| formula | space group | system | theory | lowest zone-center optical phonon frequency (negative if imaginary) [cm⁻¹] | average ε∞ | static refractive index n(0) averaged over directions |
|---|---|---|---|---|---|---|
| BeMg3SeTeS2 | Cm, monoclinic | under uniaxial strain of +0.8% in the [010] direction | DFT-PBEsol | 58.11 | 5.107 | 2.260 |